Calculated properties

| Formula | Case | Method | Remark | Result |
|---|---|---|---|---|
| gas-phase reaction GeMe3Cl → GeMe3 + Cl | - | PBE0-D3(BJ) | - | bond dissociation enthalpy (BDE) at 298 K 433.1 kJ mol⁻¹; reaction entropy ΔS_r (298 K, 1 bar) 138 J/(mol K) |
| the gas-phase reaction LaCl2(OSiMe3) → LaCl2 + OSiMe3 | - | CCSD(T)//PBE0-D3(BJ) | not checked against measurements | bond dissociation enthalpy (BDE) at 298 K 563.2 kJ mol⁻¹ |
| gas-phase reaction HfCl(OiPr)3 → Hf(OiPr)3 + Cl | - | ωB97M-V//PBE0-D3(BJ) | not checked against measurements | bond dissociation enthalpy (BDE) at 298 K 529.5 kJ mol⁻¹; reaction Gibbs energy, Δ_rG, at T = 298 K and p = 1 bar 484 kJ mol⁻¹; reaction Gibbs energy, Δ_rG, at T = 500 K and p = 1 bar 452 kJ mol⁻¹; reaction Gibbs energy, Δ_rG, at T = 700 K and p = 1 bar 420 kJ mol⁻¹ |
| gas-phase reaction WCl5I → WCl5 + I | - | CCSD(T)//PBE0-D3(BJ) | spin-orbit coupling is treated only roughly | bond dissociation enthalpy (BDE) at 298 K 63.7 kJ mol⁻¹ |
| gas-phase reaction MnF → Mn + F | - | ωB97M-V//PBE0-D3(BJ) | - | bond dissociation enthalpy (BDE) at 298 K 429.9 kJ mol⁻¹; reaction Gibbs energy, Δ_rG, at T = 298 K and p = 1 bar 403 kJ mol⁻¹; reaction Gibbs energy, Δ_rG, at T = 500 K and p = 1 bar 384 kJ mol⁻¹; reaction Gibbs energy, Δ_rG, at T = 700 K and p = 1 bar 365 kJ mol⁻¹ |
| gas-phase reaction IrCp(cod) → IrCp + cod | cod: 1,5-cyclooctadiene | ωB97M-V//PBE0-D3(BJ) | not checked against measurements | bond dissociation enthalpy (BDE) at 298 K 486.9 kJ mol⁻¹; reaction Gibbs energy, Δ_rG, at T = 298 K and p = 1 bar 423 kJ mol⁻¹; reaction Gibbs energy, Δ_rG, at T = 500 K and p = 1 bar 380 kJ mol⁻¹; reaction Gibbs energy, Δ_rG, at T = 700 K and p = 1 bar 337 kJ mol⁻¹ |
| gas-phase reaction HfCl3 → HfCl2 + Cl | - | ωB97M-V//PBE0-D3(BJ) | not checked against measurements; spin-contaminated | bond dissociation enthalpy (BDE) at 298 K 490.7 kJ mol⁻¹; reaction Gibbs energy, Δ_rG, at T = 298 K and p = 1 bar 454 kJ mol⁻¹; reaction Gibbs energy, Δ_rG, at T = 500 K and p = 1 bar 428 kJ mol⁻¹; reaction Gibbs energy, Δ_rG, at T = 700 K and p = 1 bar 402 kJ mol⁻¹ |
| gas-phase reaction BiMe2(OEt) → BiMe2 + OEt | - | PBE0-D3(BJ) | not checked against measurements | bond dissociation enthalpy (BDE) at 298 K 234.9 kJ mol⁻¹; reaction entropy ΔS_r (298 K, 1 bar) 180 J/(mol K) |
| gas-phase reaction TiPh(OMe)3 → Ti(OMe)3 + Ph | - | ωB97M-V//PBE0-D3(BJ) | not checked against measurements | bond dissociation enthalpy (BDE) at 298 K 271.5 kJ mol⁻¹; reaction Gibbs energy, Δ_rG, at T = 298 K and p = 1 bar 211 kJ mol⁻¹; reaction Gibbs energy, Δ_rG, at T = 500 K and p = 1 bar 168 kJ mol⁻¹; reaction Gibbs energy, Δ_rG, at T = 700 K and p = 1 bar 125 kJ mol⁻¹ |
| the gas-phase reaction SnCl3(OtBu) → SnCl3 + OtBu | - | ωB97M(2)//PBE0-D3(BJ) | not checked against measurements | bond dissociation enthalpy (BDE) at 298 K 324.0 kJ mol⁻¹ |
| the gas-phase reaction GeF4 → GeF3 + F | - | ωB97M-V//PBE0-D3(BJ) | - | bond dissociation enthalpy (BDE) at 298 K 507.8 kJ mol⁻¹; reaction Gibbs energy, Δ_rG, at T = 298 K and p = 1 bar 461 kJ mol⁻¹; reaction Gibbs energy, Δ_rG, at T = 500 K and p = 1 bar 430 kJ mol⁻¹; reaction Gibbs energy, Δ_rG, at T = 700 K and p = 1 bar 398 kJ mol⁻¹ |
| gas-phase reaction MoFCl4 → MoFCl3 + Cl | - | r²SCAN-D4//PBE0-D3(BJ) | - | bond dissociation enthalpy (BDE) at 298 K 232.5 kJ mol⁻¹ |
| gas-phase reaction Sc(OAc)3 → Sc(OAc)2 + OAc | - | r²SCAN-D4//PBE0-D3(BJ) | not checked against measurements | bond dissociation enthalpy (BDE) at 298 K 528.2 kJ mol⁻¹ |
| gas-phase reaction TiCp(OEt)3 → TiCp(OEt)2 + OEt | - | ωB97M-V//PBE0-D3(BJ) | not checked against measurements; unsure, as CCSD(T) disagrees | bond dissociation enthalpy (BDE) at 298 K 330.8 kJ mol⁻¹; reaction Gibbs energy, Δ_rG, at T = 298 K and p = 1 bar 268 kJ mol⁻¹; reaction Gibbs energy, Δ_rG, at T = 500 K and p = 1 bar 224 kJ mol⁻¹; reaction Gibbs energy, Δ_rG, at T = 700 K and p = 1 bar 181 kJ mol⁻¹ |
| gas-phase reaction Bi(SiMe3)Cl2 → BiCl2 + SiMe3 | - | ωB97M(2)//PBE0-D3(BJ) | not checked against measurements | bond dissociation enthalpy (BDE) at 298 K 231.6 kJ mol⁻¹ |
| gas-phase reaction SnF(OH)3 → SnF(OH)2 + OH | - | r²SCAN-D4//PBE0-D3(BJ) | not checked against measurements | bond dissociation enthalpy (BDE) at 298 K 345.4 kJ mol⁻¹ |